DFT results

DFT-r2SCAN gives L12 ZrIr3 [Pm-3m, no. 221] (remark: not checked against measurements) an areal ballistic conductance for transport normal to the (001) plane of 0.905 ×10¹⁵ S/m², an areal ballistic conductance for transport normal to the (110) plane of 0.879 ×10¹⁵ S/m², an areal ballistic conductance for transport normal to the (111) plane of 0.889 ×10¹⁵ S/m² and a ⟨G/A⟩ in the ballistic limit, averaged over all plane normals of 0.892 ×10¹⁵ S/m².
DFT-r2SCAN predicts that B2 TiRh [Pm-3m] (r2SCAN structure) (remark: the lattice has imaginary phonons at 295 K in one or more functionals) has an areal ballistic conductance for transport normal to the (001) plane of 1.38 ×10¹⁵ S/m², an areal ballistic conductance for transport normal to the (110) plane of 1.40 ×10¹⁵ S/m² and an areal ballistic conductance for transport normal to the (111) plane of 1.42 ×10¹⁵ S/m².
DFT-HSE06 predicts that C11b moly disilicide (r2SCAN structure) has an areal ballistic conductance for transport normal to the (001) plane of 0.0920 ×10¹⁵ S/m², an areal ballistic conductance for transport normal to the (100) plane of 0.0913 ×10¹⁵ S/m², an areal ballistic conductance for transport normal to the (110) plane of 0.0961 ×10¹⁵ S/m², an areal ballistic conductance for transport normal to the (101) plane of 0.103 ×10¹⁵ S/m² and an areal ballistic conductance for transport normal to the (111) plane of 0.101 ×10¹⁵ S/m².
LAK gives NiPdGe [P4/nmm, no. 129] (r2SCAN structure) an areal ballistic conductance for transport normal to the (001) plane of 0.252 ×10¹⁵ S/m², an areal ballistic conductance for transport normal to the (100) plane of 0.294 ×10¹⁵ S/m², an areal ballistic conductance for transport normal to the (110) plane of 0.288 ×10¹⁵ S/m², an areal ballistic conductance for transport normal to the (101) plane of 0.286 ×10¹⁵ S/m² and an areal ballistic conductance for transport normal to the (111) plane of 0.277 ×10¹⁵ S/m².